Formula	Space group	Functional	Cell volume per atom [Å^3/atom]
cubic Zn4WTa	F-43m, no. 216	r2SCAN	14
trigonal InAu6Sr2	P-3m1, no. 164	r2SCAN	23